DFT results

Q: What does a collision-limit estimate on r2SCAN-D4//PBE0-D3(BJ) give for the gas-phase reaction GaH2(CF3) → GaH2 + CF3 (remark: not checked against measurements)?
A: The log10 of an upper bound on the high-pressure rate constant in s⁻¹ at 200 °C is -13.7, the log10 of an upper bound on the high-pressure rate constant in s⁻¹ at 300 °C is -8.3 and the log10 of an upper bound on the high-pressure rate constant in s⁻¹ at 400 °C is -4.5.